{"formula": "amorphous InGaZnO4 generated with a cooling rate of 270 K/ps", "case": "O atom (bonded to 1 In and 3 Zn; 3.65 Å from the defect) at an O vacancy holding one H (charge +1; as H on metal; the missing O was bonded to 2 In and 2 Zn; nearest metals Zn at 1.7 Å, Zn at 2.0 Å, In at 2.1 Å, In at 3.0 Å and In at 3.5 Å)", "xc": "HSE06 on r²SCAN geometries", "remark": "such values missed their lab check; a learned potential made the glass", "¹⁷O QCC (C_Q) [MHz]": 3.00}
{"formula": "amorphous oxide with a metal composition of In:Ga:Zn = 3:1:2", "case": "O atom (bonded to 3 In and 1 Zn at 2.04 to 2.19 Å), defect-free quenched configuration #7", "xc": "r²SCAN", "remark": "such values missed their lab check; a learned potential made the glass", "¹⁷O QCC (C_Q) [MHz]": -1.59, "EFG tensor asymmetry": 0.71}
{"formula": "a-InGaO (In:Ga = 1:2)", "case": "O atom (bonded to 2 In and 2 Ga at 1.89 to 2.24 Å), defect-free quenched configuration #1", "xc": "r²SCAN", "remark": "such values missed their lab check; a learned potential made the glass", "¹⁷O QCC (C_Q) [MHz]": 3.10, "EFG tensor asymmetry": 0.46}
{"formula": "amorphous oxide with a metal composition of In:Ga:Zn = 2:1:2", "case": "O atom (bonded to 4 In and 1 Zn at 1.99 to 2.63 Å), defect-free quenched configuration #2", "xc": "LAK on r²SCAN geometries", "remark": "such values missed their lab check; a learned potential made the glass; the sign means little, as η is near 1", "¹⁷O QCC (C_Q) [MHz]": -1.27}
{"formula": "amorphous oxide with a metal composition of In:Ga:Zn = 5:1:3", "case": "O atom (bonded to 2 In and 2 Zn; 3.51 Å from the defect) at interstitial H (charge -1; as a hydroxyl; nearest metals Ga at 2.4 Å, Ga at 2.5 Å, In at 2.6 Å, Zn at 3.0 Å and In at 3.1 Å)", "xc": "HSE06 on r²SCAN geometries", "remark": "such values missed their lab check; a learned potential made the glass; it may ionize in a larger cell; metals trap two of the electrons, and in HSE06 such forms are almost never as stable as charge +1; includes a lasting rearrangement of the glass", "¹⁷O QCC (C_Q) [MHz]": 3.90}
{"formula": "amorphous oxide with a metal composition of In:Ga:Zn = 1:1:2", "case": "O atom (of a hydroxyl; neighbours Zn at 1.94 Å (which has 4 O), Zn at 2.14 Å (5 O), Zn at 2.16 Å (4 O); H at 0.967 Å; 0.97 Å from the defect) at interstitial H (charge +1; as a hydroxyl; nearest metals Zn at 2.5 Å, Zn at 2.6 Å, Zn at 2.6 Å, Zn at 2.9 Å and Zn at 3.0 Å)", "xc": "LAK on r²SCAN geometries", "remark": "such values missed their lab check; a learned potential made the glass; includes a lasting rearrangement of the glass", "¹⁷O QCC (C_Q) [MHz]": -6.90, "EFG tensor asymmetry": 0.42}
{"formula": "a-InGaO (In:Ga = 1:5)", "case": "O atom (bonded to 3 Ga at 1.87 to 1.98 Å) (the lower in coupling of 2 such), defect-free quenched configuration #1", "xc": "LAK on r²SCAN geometries", "remark": "such values missed their lab check; a learned potential made the glass", "¹⁷O QCC (C_Q) [MHz]": 6.03}
{"formula": "amorphous oxide with a metal composition of In:Ga:Zn = 1:4:1", "case": "O atom (bonded to 3 Ga; to 1 In and 3 Ga without the defect; 3.04 Å from the defect) at interstitial H (charge +1; as a hydroxyl; nearest metals Ga at 2.4 Å, Ga at 2.6 Å, In at 2.6 Å, Ga at 2.8 Å and Ga at 2.9 Å)", "xc": "LAK on r²SCAN geometries", "remark": "such values missed their lab check; a learned potential made the glass; includes a lasting rearrangement of the glass", "¹⁷O QCC (C_Q) [MHz]": 5.67}
{"formula": "amorphous oxide with a metal composition of In:Ga:Zn = 2:1:1", "case": "O atom (bonded to 2 In and 1 Ga at 1.86 to 2.13 Å), defect-free quenched configuration #5", "xc": "LAK on r²SCAN geometries", "remark": "such values missed their lab check; a learned potential made the glass", "¹⁷O QCC (C_Q) [MHz]": 4.87}
{"formula": "a-GaZnO (Ga:Zn = 1:1)", "case": "O atom (bonded to 2 Ga and 1 Zn; 3.03 Å from the defect) at an O vacancy holding one H (charge -1; as H on metal; the missing O was bonded to 3 Ga; nearest metals Ga at 1.8 Å, Ga at 1.9 Å, Ga at 2.3 Å, Zn at 3.1 Å and Zn at 3.2 Å)", "xc": "HSE06 on r²SCAN geometries", "remark": "such values missed their lab check; a learned potential made the glass; metals trap two of the electrons, and in HSE06 such forms are almost never as stable as charge +1", "¹⁷O QCC (C_Q) [MHz]": 6.08}
{"formula": "a-InZnO (In:Zn = 1:1)", "case": "O atom (bonded to 2 In and 2 Zn at 2.01 to 2.26 Å), defect-free quenched configuration #2", "xc": "HSE06 on r²SCAN geometries", "remark": "such values missed their lab check; a learned potential made the glass", "¹⁷O QCC (C_Q) [MHz]": 3.56}
{"formula": "a-InZnO (In:Zn = 1:2)", "case": "O atom (bonded to 2 In and 2 Zn; 3.97 Å from the defect) at an O vacancy holding one H (charge -1; as H on metal; the missing O was bonded to 1 In and 3 Zn; nearest metals In at 1.9 Å, Zn at 1.9 Å, Zn at 2.3 Å, Zn at 2.4 Å and Zn at 3.6 Å)", "xc": "HSE06 on r²SCAN geometries", "remark": "such values missed their lab check; a learned potential made the glass; it may ionize in a larger cell; metals trap two of the electrons, and in HSE06 such forms are almost never as stable as charge +1", "¹⁷O QCC (C_Q) [MHz]": 4.03}
{"formula": "Ga2O3 (amorphous)", "case": "O atom (bonded to 3 Ga; 3.47 Å from the defect) at interstitial H (charge +1; as a hydroxyl; nearest metals Ga at 2.4 Å, Ga at 2.5 Å, Ga at 2.5 Å, Ga at 2.7 Å and Ga at 2.8 Å)", "xc": "HSE06 on r²SCAN geometries", "remark": "such values missed their lab check; a learned potential made the glass", "¹⁷O QCC (C_Q) [MHz]": 6.29}
{"formula": "amorphous oxide with a metal composition of In:Ga:Zn = 2:2:1", "case": "O atom (bonded to 1 In, 2 Ga and 1 Zn at 1.87 to 2.30 Å), defect-free quenched configuration #3", "xc": "r²SCAN with semicore states", "remark": "such values missed their lab check; a learned potential made the glass", "¹⁷O QCC (C_Q) [MHz]": -2.64}
{"formula": "amorphous oxide with a metal composition of In:Ga:Zn = 1:1:4", "case": "O atom (bonded to 1 Ga and 3 Zn; 2.97 Å from the defect) at an O vacancy holding one H (charge -1; as H on metal; the missing O was bonded to 2 Ga and 1 Zn; nearest metals Ga at 1.8 Å, Zn at 1.9 Å, Ga at 2.7 Å, Ga at 3.1 Å and Ga at 3.4 Å)", "xc": "HSE06 on r²SCAN geometries", "remark": "such values missed their lab check; a learned potential made the glass; it may ionize in a larger cell; metals trap two of the electrons, and in HSE06 such forms are almost never as stable as charge +1", "¹⁷O QCC (C_Q) [MHz]": -2.76}
{"formula": "amorphous oxide with a metal composition of In:Ga:Zn = 1:3:2", "case": "O atom (bonded to 1 In and 2 Ga; 3.53 Å from the defect) at an O vacancy (charge 0; the missing O was bonded to 1 In, 1 Ga and 1 Zn; nearest metals Ga at 1.4 Å, Zn at 1.6 Å, In at 2.4 Å, Ga at 3.1 Å and In at 3.4 Å)", "xc": "HSE06 on r²SCAN geometries", "remark": "such values missed their lab check; a learned potential made the glass", "¹⁷O QCC (C_Q) [MHz]": 5.20}